## CdRb₂F₂Cl₂ in I4/mmm, #139, under 1.5 GPa pressure
GGA-PBEsol results
theoretical band gap Eg: 3.80 eV